Within ωB97M-V//ωB97X-D3(BJ), gaseous ReBr5 (name: rhenium pentabromide) is found to have a Re 5d character of the excess-electron orbital in the relaxed anion of 55 %, a Br 4p character of the excess-electron orbital in the relaxed anion of 44 % and a root-mean-square orbital radius r$_{rms}$ of the excess electron (relaxed anion) of 2.0 Å.

Within ωB97M-V//ωB97X-D3(BJ), gaseous ReO3(NH2) (name: amidotrioxorhenium) is found to have a Re 5d character of the excess-electron orbital in the relaxed anion of 49 %, an O 2p character of the excess-electron orbital in the relaxed anion of 38 %, a Re 6s character of the excess-electron orbital in the relaxed anion of 4 %, an excess-electron MO fraction outside the free atoms' occupied AO shells (optimized anion) of 5 % and a root-mean-square orbital radius r$_{rms}$ of the excess electron (relaxed anion) of 1.6 Å.

gaseous ReS3 (name: rhenium trisulfide) was studied in ωB97M-V//ωB97X-D3(BJ), where its Re 5d character of the excess-electron orbital in the relaxed anion equals 76 %, its Re 6s character of the excess-electron orbital in the relaxed anion equals 20 % and its root-mean-square orbital radius r$_{rms}$ of the excess electron (relaxed anion) equals 1.4 Å.